When Th₂FeReB₈ (Amm2, #38) is calculated with PET-OMat-S (machine-learned potential), the G_VRH is 166.7 GPa, the Young's modulus E in the Hill approximation is 399.2 GPa, the highest phonon frequency at q = 0 for the cell used in the calculation is 910.4 cm⁻¹, the formation energy referenced to the Cmmm phases of ThReB₄ and ThFeB₄ is 4.109 meV/atom, the Poisson's ratio (Voigt–Reuss–Hill average) is 0.197 and the polycrystalline P-wave velocity is 6.605 km s⁻¹.

When Hf₂TaNbC₄ (C2/m, #12) is calculated with PET-OMat-S (machine-learned potential), the G_VRH is 183.7 GPa, the Young's modulus E in the Hill approximation is 447.1 GPa, the Poisson's ratio (Voigt–Reuss–Hill average) is 0.217, the polycrystalline P-wave velocity is 6.539 km s⁻¹, the speed of sound (shear waves, polycrystal) is 3.933 km s⁻¹ and the Debye temperature (elastic) is 567.8 K.

When zincblende SiGe is calculated with GFN1-xTB (tight binding), the G_VRH is 39.08 GPa, the Young's modulus E in the Hill approximation is 100.1 GPa, the elastic tensor component C11 is 114.3 GPa, the elastic tensor component C12 is 57.34 GPa, the elastic tensor component C44 is 48.29 GPa and the Poisson's ratio (Voigt–Reuss–Hill average) is 0.281.

When thallium(I) metavanadate (R-3, #148) is calculated with PET-OMat-S (machine-learned potential), the G_VRH is 4.97 GPa, the Young's modulus E in the Hill approximation is 12.59 GPa, the elastic tensor component C11 is 19.73 GPa, the elastic tensor component C12 is -2.65 GPa, the elastic tensor component C13 is 6.21 GPa and the elastic tensor component C33 is 28.61 GPa.

When BaSrF2I2 (P21/m) is calculated with SevenNet-0 (machine-learned potential), the G_VRH is 6.30 GPa and the Young's modulus E in the Hill approximation is 16.79 GPa.

We ran PET-MAD-S 1.6+D3(BJ) (machine-learned potential) on Ca2SeS (P4/mmm) and found that its G_VRH is 39.35 GPa, its Young's modulus E in the Hill approximation is 95.62 GPa, its formation energy referenced to the Fm-3m phases of CaS and CaSe is 14.84 meV/atom, its Poisson's ratio (Voigt–Reuss–Hill average) is 0.215, its polycrystalline P-wave velocity is 5.752 km s⁻¹ and its speed of sound (shear waves, polycrystal) is 3.466 km s⁻¹.

When Ca3Ag3AsP2 (P-62c) is calculated with PET-OMat-S (machine-learned potential), the G_VRH is 37.90 GPa, the Young's modulus E in the Hill approximation is 94.90 GPa, the highest phonon frequency at q = 0 for the cell used in the calculation is 252.6 cm⁻¹ and the formation energy referenced to the P-62m phases of CaAgP and CaAgAs is 4.292 meV/atom.

We ran PET-OMat-S (machine-learned potential) on LiAgNb₂Te₆ (C2/m, #12) and found that its G_VRH is 18.69 GPa, its Young's modulus E in the Hill approximation is 49.25 GPa and its highest phonon frequency at q = 0 for the cell used in the calculation is 402.9 cm⁻¹.

We ran DFT (PBEsol) on Ge5Si9 (Imm2) and found that its G_VRH is 56.18 GPa and its Young's modulus E in the Hill approximation is 136.9 GPa.

When CdHgZnTe₃ (Imm2, #44) is calculated with Stillinger-Weber (force field), the G_VRH is 17.78 GPa and the Young's modulus E in the Hill approximation is 47.23 GPa.

When KLaC₂O₆ (Pmn2₁, #31) is calculated with SevenNet-0 (machine-learned potential), the G_VRH is 19.89 GPa and the Young's modulus E in the Hill approximation is 51.35 GPa.

We ran DFT (PBEsol) on WMoN₂ (P3m1, #156) and found that its G_VRH is 77.33 GPa, its Young's modulus E in the Hill approximation is 213.8 GPa, its elastic tensor component C11 is 374.8 GPa, its elastic tensor component C12 is 208.4 GPa, its elastic tensor component C13 is 250.7 GPa and its elastic tensor component C33 is 678.1 GPa.

When chalcopyrite silver indium ditelluride is calculated with WC, the G_VRH is 13.22 GPa, the Young's modulus E in the Hill approximation is 36.04 GPa, the elastic tensor component C11 is 53.73 GPa, the elastic tensor component C12 is 37.51 GPa, the elastic tensor component C13 is 39.30 GPa and the elastic tensor component C33 is 56.20 GPa.

We ran PET-OMat-S (machine-learned potential) on HfTi5N6 (P2/m) and found that its G_VRH is 150.6 GPa, its Young's modulus E in the Hill approximation is 379.4 GPa and its Poisson's ratio (Voigt–Reuss–Hill average) is 0.260.

When Ga₄AlAs₅ (I-4, #82) is calculated with PET-OMat-S (machine-learned potential), the G_VRH is 39.13 GPa and the Young's modulus E in the Hill approximation is 96.64 GPa.

When Pb₄SSe₂Te (Pmmm, #47) is calculated with PET-OMat-S (machine-learned potential), the G_VRH is 21.60 GPa, the Young's modulus E in the Hill approximation is 55.77 GPa, the Poisson's ratio (Voigt–Reuss–Hill average) is 0.291, the polycrystalline P-wave velocity is 3.070 km s⁻¹, the speed of sound (shear waves, polycrystal) is 1.667 km s⁻¹ and the Debye temperature (elastic) is 177.0 K.

When Sc2TaNbN4 (P-6m2) is calculated with PET-MAD-S 1.6 (machine-learned potential), the G_VRH is 186.1 GPa, the Young's modulus E in the Hill approximation is 447.1 GPa, the elastic tensor component C11 is 501.9 GPa, the elastic tensor component C12 is 128.0 GPa, the elastic tensor component C13 is 122.5 GPa and the elastic tensor component C33 is 495.1 GPa.

When SiGeC₂ (P-4m2, #115) is calculated with r2SCAN meta-GGA, the G_VRH is 179.1 GPa, the Young's modulus E in the Hill approximation is 419.2 GPa, the formation energy referenced to the F-43m phases of SiC and GeC is 8.886 meV/atom, the Poisson's ratio (Voigt–Reuss–Hill average) is 0.170, the polycrystalline P-wave velocity is 9.861 km s⁻¹ and the speed of sound (shear waves, polycrystal) is 6.216 km s⁻¹.

We ran GFN1-xTB (tight binding) on Ti₄CN₃ (Pmmm, #47) and found that its G_VRH is 114.4 GPa and its Young's modulus E in the Hill approximation is 296.9 GPa.

We ran PET-OMAD-S (machine-learned potential) on VNiF (R3m) and found that its G_VRH is 69.53 GPa, its Young's modulus E in the Hill approximation is 184.4 GPa, its elastic tensor component C11 is 272.5 GPa, its elastic tensor component C12 is 135.3 GPa, its elastic tensor component C13 is 125.8 GPa and its elastic tensor component C33 is 269.7 GPa.

When MgHgIn4S8 (F-43m) is calculated with PET-MAD-S 1.6 (machine-learned potential), the G_VRH is 24.71 GPa, the Young's modulus E in the Hill approximation is 66.46 GPa, the highest phonon frequency at q = 0 for the cell used in the calculation is 362.9 cm⁻¹, the formation energy referenced to the I41/amd phases of HgIn₂S₄ and MgIn₂S₄ is 0.427 meV/atom, the Poisson's ratio (Voigt–Reuss–Hill average) is 0.345 and the polycrystalline P-wave velocity is 4.627 km s⁻¹.

When B₄SbAs₃ (P-43m, #215) is calculated with PET-OMAD-S (machine-learned potential), the G_VRH is 95.11 GPa, the Young's modulus E in the Hill approximation is 226.5 GPa, the formation energy referenced to the F-43m phases of BSb and BAs is 44.39 meV/atom, the Poisson's ratio (Voigt–Reuss–Hill average) is 0.191, the hardness (Vickers, empirical estimate) is 14.36 GPa and the polycrystalline P-wave velocity is 6.707 km s⁻¹.

We ran PET-MAD-S 1.6 (machine-learned potential) on Ga5PAs4 (R3m) and found that its G_VRH is 41.98 GPa, its Young's modulus E in the Hill approximation is 103.8 GPa, its elastic tensor component C11 is 129.3 GPa, its elastic tensor component C12 is 37.75 GPa, its elastic tensor component C13 is 29.54 GPa and its elastic tensor component C33 is 137.9 GPa.

When BaSrZnTeO₆ (F-43m, #216) is calculated with MACE-MPA-0 (machine-learned potential), the G_VRH is 50.90 GPa, the Young's modulus E in the Hill approximation is 132.0 GPa, the highest phonon frequency at q = 0 for the cell used in the calculation is 676.8 cm⁻¹, the Poisson's ratio (Voigt–Reuss–Hill average) is 0.297, the polycrystalline P-wave velocity is 5.320 km s⁻¹ and the speed of sound (shear waves, polycrystal) is 2.860 km s⁻¹.